Computed values

r2SCAN on r2SCAN+rVV10 geometries gives intact adsorbed aniline on beta-Ga₂O₃ (010) (clean surface) (0.73 nm⁻² coverage) (remark: the surface is metastable, as it has a lower form) a change in the vacuum energy level from the adsorbate-free to the adsorbate-covered surface of -1.21 eV.
r2SCAN on r2SCAN+rVV10 geometries gives intact adsorbed RuCp2 on bare m-HfO₂(001) surface (0.95 nm⁻² coverage) (remark: the surface is metastable, as it has a lower form; a bond of the surface opens) a change in the vacuum energy level from the adsorbate-free to the adsorbate-covered surface of -1.10 eV.
r2SCAN on r2SCAN+rVV10 geometries gives intact adsorbed AlMe3 on 4H-SiC(0001) surface with one OH bonded to each topmost Si atom (1.02 nm⁻² coverage) (remark: an idealized termination) a change in the vacuum energy level from the adsorbate-free to the adsorbate-covered surface of 0.72 eV.
r2SCAN on r2SCAN+rVV10 geometries gives intact adsorbed HfCl4 on clean Si₀.₅Ge₀.₅(100)-p(2×2) with buckled dimers (0.82 nm⁻² coverage) (remark: one random arrangement of the alloy) a change in the vacuum energy level from the adsorbate-free to the adsorbate-covered surface of 0.28 eV.
r2SCAN on r2SCAN+rVV10 geometries gives intact adsorbed Si(OEt)4 on hydroxylated α-Al₂O₃(0001) slab carrying 15.3 bridging OH groups per square nanometer of surface (0.73 nm⁻² coverage) a change in the vacuum energy level from the adsorbate-free to the adsorbate-covered surface of -0.26 eV.
r2SCAN on r2SCAN+rVV10 geometries predicts that the adsorbed product of the step N-H* + SiH3(NSi2H6) → N-SiH2(NSi2H6)* + H2 on β-Si3N4(0001) with 6.0 NH2 and 6.0 NH per nm² (coverage 0.67 per nm²) (remark: the product may have lower forms) has a change in the vacuum energy level from the adsorbate-free to the adsorbate-covered surface of 0.36 eV.
r2SCAN on r2SCAN+rVV10 geometries gives the adsorbed product of the step O-H* + Hf(NEtMe)4 → O-Hf(NEtMe)3* + HNEtMe on hydroxylated monoclinic ZrO2(-111), with 2.3 terminal OH, 2.3 bridging OH and 2.3 H2O per nm² (coverage 0.75 per nm²) (remark: the product may have lower forms) a change in the vacuum energy level from the adsorbate-free to the adsorbate-covered surface of -0.17 eV.
r2SCAN on r2SCAN+rVV10 geometries gives reacted atomic O (turned into OH (with H from the slab, on Ge)) on Ge(100)-(2×1):H with H–Ge–Ge–H dimers (0.78 nm⁻² coverage) (remark: other products may be lower) a change in the vacuum energy level from the adsorbate-free to the adsorbate-covered surface of 0.02 eV.
r2SCAN on r2SCAN+rVV10 geometries gives intact adsorbed SiMe3(NHSiMe3) on bare MgO(100) (coverage 0.71 per nm²) a change in the vacuum energy level from the adsorbate-free to the adsorbate-covered surface of -0.28 eV.
r2SCAN on r2SCAN+rVV10 geometries predicts that reacted HBr (split into Br (with no bond to the surface) and H (on O)) on AlN (10-10) face with all top aluminum sites singly occupied by OH and all top nitrogen sites singly occupied by hydrogen (1.08 nm⁻² coverage) (remark: the surface is metastable, as it has a lower form; other products may be lower) has a change in the vacuum energy level from the adsorbate-free to the adsorbate-covered surface of 0.81 eV.
r2SCAN on r2SCAN+rVV10 geometries gives intact adsorbed NH2 on Si(100)-(2×1), with one H on each dimer atom (coverage 0.85 per nm²) (remark: at best metastable, as a reacted form is lower; a bond of the surface opens) a change in the vacuum energy level from the adsorbate-free to the adsorbate-covered surface of -0.25 eV.
r2SCAN on r2SCAN+rVV10 geometries gives the adsorbed product of the step O-H* + O-Ti(C5Me5)(OMe)2* → (O)2Ti(C5Me5)(OMe)* + MeOH (earlier: Ti(C5Me5)(OMe)3 binds at O-H and loses OMe as MeOH) on TiO₂(001) (anatase, hydroxylated, terminal OH at 4.7 nm⁻²) (0.78 nm⁻² coverage) (remark: the real surface's full reconstruction is left out; the product may have lower forms) a change in the vacuum energy level from the adsorbate-free to the adsorbate-covered surface of -1.06 eV.
r2SCAN on r2SCAN+rVV10 geometries predicts that intact adsorbed pyridine on clean (0001) surface of hexagonal La₂O₃ (0.83 nm⁻² coverage) has a change in the vacuum energy level from the adsorbate-free to the adsorbate-covered surface of -0.46 eV.
r2SCAN on r2SCAN+rVV10 geometries predicts that the adsorbed product of the step O-H* + O-SiI3* → (O)2SiI2* + HI (earlier: SiI4 binds at O-H and loses I as HI) on amorphous SiO₂ with a surface OH density of 4.1 nm⁻² (0.69 nm⁻² coverage) (remark: one small patch, and a learned potential made the glass; the surface is metastable, as it has a lower form; the product may have lower forms) has a change in the vacuum energy level from the adsorbate-free to the adsorbate-covered surface of 0.03 eV.
r2SCAN on r2SCAN+rVV10 geometries gives intact adsorbed CO2 on hydroxyl-covered wurtzite-type ZnO(0001) bearing 5.6 bridge-bonded OH groups per square nanometer (0.92 nm⁻² coverage) (remark: the slab has an unscreened polarization field; a bond of the surface opens) a change in the vacuum energy level from the adsorbate-free to the adsorbate-covered surface of 1.45 eV.
r2SCAN on r2SCAN+rVV10 geometries gives intact adsorbed H2O2 on bare GaAs(110) (coverage 0.74 per nm²) (remark: at best metastable, as a reacted form is lower) a change in the vacuum energy level from the adsorbate-free to the adsorbate-covered surface of 0.11 eV.
r2SCAN on r2SCAN+rVV10 geometries predicts that intact adsorbed Cl2 on pristine GaN (10-10) facet (1.01 nm⁻² coverage) (remark: at best metastable, as a reacted form is lower) has a change in the vacuum energy level from the adsorbate-free to the adsorbate-covered surface of 0.85 eV.
r2SCAN on r2SCAN+rVV10 geometries predicts that reacted WF6 (split into F5W (on In and O) and F (on In)) on bare bixbyite In2O3(111) (coverage 0.56 per nm²) (remark: other products may be lower) has a change in the vacuum energy level from the adsorbate-free to the adsorbate-covered surface of 0.42 eV.